DFT results

According to r2SCAN, In12Mn [Im-3] (remark: metallic, and in good metals electrons carry most of the heat) has a bulk over shear modulus of 3.69, a longitudinal sound speed of 2.83 km/s, a transverse sound speed of 1.26 km/s, a mean sound speed of 1.43 km/s, a Debye temperature of 145 K and a minimum lattice thermal conductivity of 0.35 W/(m K).

At the r2SCAN level, IrTmGe [Pnma] (remark: metallic, and in good metals electrons carry most of the heat) shows a bulk over shear modulus of 2.06, a longitudinal sound speed of 4.37 km/s, a transverse sound speed of 2.37 km/s, a mean sound speed of 2.64 km/s, a Debye temperature of 300 K and a minimum lattice thermal conductivity of 0.74 W/(m K).

According to r²SCAN+rVV10, SnAg2BaTe3Se [P1] has a bulk over shear modulus of 2.41, a longitudinal sound speed of 2.76 km/s, a transverse sound speed of 1.43 km/s, a mean sound speed of 1.60 km/s, a Debye temperature of 150 K and a minimum lattice thermal conductivity of 0.31 W/(m K).

According to r2SCAN, FeMnCrGe [F-43m] (remark: metallic, and in good metals electrons carry most of the heat) has a bulk over shear modulus of 2.11, a longitudinal sound speed of 5.35 km/s, a transverse sound speed of 2.88 km/s, a mean sound speed of 3.22 km/s, a Debye temperature of 411 K and a minimum lattice thermal conductivity of 1.1 W/(m K).

According to r²SCAN+U, MoLaO4 [Cmcm] has a bulk over shear modulus of 2.08, a longitudinal sound speed of 5.05 km/s, a transverse sound speed of 2.73 km/s, a mean sound speed of 3.05 km/s, a Debye temperature of 366 K and a minimum lattice thermal conductivity of 0.95 W/(m K).

According to r2SCAN, Y15CaO24 [C2] (remark: metallic, and in good metals electrons carry most of the heat) has a bulk over shear modulus of 2.48, a longitudinal sound speed of 6.72 km/s, a transverse sound speed of 3.44 km/s, a mean sound speed of 3.85 km/s, a Debye temperature of 465 K and a minimum lattice thermal conductivity of 1.2 W/(m K).

At the r2SCAN level, Mg3Rh2Cu [Cmmm] (remark: metallic, and in good metals electrons carry most of the heat) shows a bulk over shear modulus of 1.84, a longitudinal sound speed of 5.46 km/s, a transverse sound speed of 3.06 km/s, a mean sound speed of 3.41 km/s, a Debye temperature of 414 K and a minimum lattice thermal conductivity of 1.1 W/(m K).

At the r2SCAN level, ordered ZnSn0.5Si0.5N2 [I-4] shows a bulk over shear modulus of 1.95, a longitudinal sound speed of 7.18 km/s, a transverse sound speed of 3.96 km/s, a mean sound speed of 4.41 km/s, a Debye temperature of 578 K and a minimum lattice thermal conductivity of 1.6 W/(m K).

According to r2SCAN, Sn4AgFe [I4/mcm] (remark: metallic, and in good metals electrons carry most of the heat) has a bulk over shear modulus of 2.52, a longitudinal sound speed of 3.44 km/s, a transverse sound speed of 1.75 km/s, a mean sound speed of 1.97 km/s, a Debye temperature of 210 K and a minimum lattice thermal conductivity of 0.50 W/(m K).

At the r2SCAN level, Mg2As2O5 [P-1] shows a bulk over shear modulus of 1.61, a longitudinal sound speed of 5.09 km/s, a transverse sound speed of 2.97 km/s, a mean sound speed of 3.29 km/s, a Debye temperature of 415 K and a minimum lattice thermal conductivity of 1.1 W/(m K).

According to r2SCAN, GaAu3Mg4 [P4/mmm] (remark: metallic, and in good metals electrons carry most of the heat) has a bulk over shear modulus of 2.81, a longitudinal sound speed of 3.63 km/s, a transverse sound speed of 1.78 km/s, a mean sound speed of 2.00 km/s, a Debye temperature of 228 K and a minimum lattice thermal conductivity of 0.59 W/(m K).

According to r2SCAN, manganese [Cmcm] (remark: metallic, and in good metals electrons carry most of the heat) has a bulk over shear modulus of 1.49, a longitudinal sound speed of 4.66 km/s, a transverse sound speed of 2.78 km/s, a mean sound speed of 3.07 km/s, a Debye temperature of 374 K and a minimum lattice thermal conductivity of 0.95 W/(m K). When Mn (A12, I-43m) is measured, the longitudinal speed of sound is 5560 m/s and the transverse speed of sound is 3280 m/s. When Mn (phase not stated) is measured, the Debye temperature is 410 K (calorimetric, low temperature).

At the r2SCAN level, Ag4RuLa5 [P4/mmm] (remark: metallic, and in good metals electrons carry most of the heat) shows a bulk over shear modulus of 4.85, a longitudinal sound speed of 3.09 km/s, a transverse sound speed of 1.24 km/s, a mean sound speed of 1.41 km/s, a Debye temperature of 140 K and a minimum lattice thermal conductivity of 0.35 W/(m K).

According to r2SCAN, IrMg2H7 [R-3m] has a bulk over shear modulus of 1.93, a longitudinal sound speed of 4.45 km/s, a transverse sound speed of 2.47 km/s, a mean sound speed of 2.75 km/s, a Debye temperature of 378 K and a minimum lattice thermal conductivity of 1.1 W/(m K).

At the r2SCAN level, InSc2 [P6_3/mmc] (remark: metallic, and in good metals electrons carry most of the heat) shows a bulk over shear modulus of 1.68, a longitudinal sound speed of 5.08 km/s, a transverse sound speed of 2.93 km/s, a mean sound speed of 3.25 km/s, a Debye temperature of 341 K and a minimum lattice thermal conductivity of 0.75 W/(m K).

At the r2SCAN level, NbV6Mo2 [C2/m] (remark: metallic, and in good metals electrons carry most of the heat) shows a bulk over shear modulus of 3.92, a longitudinal sound speed of 5.80 km/s, a transverse sound speed of 2.53 km/s, a mean sound speed of 2.85 km/s, a Debye temperature of 350 K and a minimum lattice thermal conductivity of 1.0 W/(m K).

At the r2SCAN level, AlTi4Ge7 [I-4m2] (remark: metallic, and in good metals electrons carry most of the heat) shows a bulk over shear modulus of 1.35, a longitudinal sound speed of 6.13 km/s, a transverse sound speed of 3.74 km/s, a mean sound speed of 4.13 km/s, a Debye temperature of 489 K and a minimum lattice thermal conductivity of 1.2 W/(m K).

According to r2SCAN, MoPt2Au [P4/mmm] (remark: metallic, and in good metals electrons carry most of the heat) has a bulk over shear modulus of 3.19, a longitudinal sound speed of 4.23 km/s, a transverse sound speed of 1.99 km/s, a mean sound speed of 2.24 km/s, a Debye temperature of 266 K and a minimum lattice thermal conductivity of 0.73 W/(m K).

At the r2SCAN level, La2Pd3Ge5 [Ibam] (remark: metallic, and in good metals electrons carry most of the heat) shows a bulk over shear modulus of 2.21, a longitudinal sound speed of 4.57 km/s, a transverse sound speed of 2.43 km/s, a mean sound speed of 2.71 km/s, a Debye temperature of 299 K and a minimum lattice thermal conductivity of 0.72 W/(m K).

According to r2SCAN, Hf5ScN3 [C2/m] (remark: metallic, and in good metals electrons carry most of the heat) has a bulk over shear modulus of 2.00, a longitudinal sound speed of 5.19 km/s, a transverse sound speed of 2.84 km/s, a mean sound speed of 3.17 km/s, a Debye temperature of 380 K and a minimum lattice thermal conductivity of 0.98 W/(m K).

At the r2SCAN level, Zr8Bi2S [C2/m] (remark: metallic, and in good metals electrons carry most of the heat) shows a bulk over shear modulus of 2.16, a longitudinal sound speed of 4.68 km/s, a transverse sound speed of 2.50 km/s, a mean sound speed of 2.79 km/s, a Debye temperature of 293 K and a minimum lattice thermal conductivity of 0.67 W/(m K).

According to r²SCAN+rVV10, Bi3CaS6 [P2_1/m] (remark: metallic, and in good metals electrons carry most of the heat) has a bulk over shear modulus of 2.77, a longitudinal sound speed of 3.40 km/s, a transverse sound speed of 1.68 km/s, a mean sound speed of 1.88 km/s, a Debye temperature of 191 K and a minimum lattice thermal conductivity of 0.44 W/(m K).

According to r²SCAN+rVV10, KCu2TaSe4 [Ama2] has a bulk over shear modulus of 2.21, a longitudinal sound speed of 2.83 km/s, a transverse sound speed of 1.50 km/s, a mean sound speed of 1.68 km/s, a Debye temperature of 170 K and a minimum lattice thermal conductivity of 0.38 W/(m K).

At the r2SCAN level, YAgSe2O8 [R-3] shows a bulk over shear modulus of 2.58, a longitudinal sound speed of 3.48 km/s, a transverse sound speed of 1.76 km/s, a mean sound speed of 1.97 km/s, a Debye temperature of 244 K and a minimum lattice thermal conductivity of 0.67 W/(m K).

According to r2SCAN, FeZrScSi2 [C2/m] (remark: metallic, and in good metals electrons carry most of the heat) has a bulk over shear modulus of 1.47, a longitudinal sound speed of 6.96 km/s, a transverse sound speed of 4.15 km/s, a mean sound speed of 4.59 km/s, a Debye temperature of 538 K and a minimum lattice thermal conductivity of 1.3 W/(m K).

At the r2SCAN level, TiSr2GeO6 [Fm-3m] shows a bulk over shear modulus of 1.53, a longitudinal sound speed of 7.99 km/s, a transverse sound speed of 4.72 km/s, a mean sound speed of 5.23 km/s, a Debye temperature of 691 K and a minimum lattice thermal conductivity of 1.9 W/(m K).

At the r2SCAN level, monoclinic sodium antimony disulfide [C2/c] shows a bulk over shear modulus of 1.66, a longitudinal sound speed of 3.66 km/s, a transverse sound speed of 2.12 km/s, a mean sound speed of 2.35 km/s, a Debye temperature of 241 K and a minimum lattice thermal conductivity of 0.52 W/(m K).

At the r²SCAN+U level, CrFeMnO4 [P4_122] shows a bulk over shear modulus of 2.86, a longitudinal sound speed of 7.34 km/s, a transverse sound speed of 3.58 km/s, a mean sound speed of 4.03 km/s, a Debye temperature of 540 K and a minimum lattice thermal conductivity of 1.6 W/(m K).

At the r2SCAN level, calcium copper arsenate hydroxide [P2_12_12_1] shows a bulk over shear modulus of 2.08, a longitudinal sound speed of 5.93 km/s, a transverse sound speed of 3.21 km/s, a mean sound speed of 3.58 km/s, a Debye temperature of 479 K and a minimum lattice thermal conductivity of 1.4 W/(m K).

According to r2SCAN, MgZrZn2 [P4/mmm] (remark: metallic, and in good metals electrons carry most of the heat) has a bulk over shear modulus of 1.62, a longitudinal sound speed of 5.30 km/s, a transverse sound speed of 3.09 km/s, a mean sound speed of 3.42 km/s, a Debye temperature of 390 K and a minimum lattice thermal conductivity of 0.94 W/(m K).

At the r²SCAN+rVV10 level, C16H6O10V2 [I4_122] shows a bulk over shear modulus of 3.06, a longitudinal sound speed of 7.34 km/s, a transverse sound speed of 3.50 km/s, a mean sound speed of 3.94 km/s, a Debye temperature of 435 K and a minimum lattice thermal conductivity of 1.1 W/(m K).

According to r2SCAN, PtLa2Ge2 [C2/m] (remark: metallic, and in good metals electrons carry most of the heat) has a bulk over shear modulus of 2.05, a longitudinal sound speed of 3.92 km/s, a transverse sound speed of 2.13 km/s, a mean sound speed of 2.38 km/s, a Debye temperature of 243 K and a minimum lattice thermal conductivity of 0.54 W/(m K).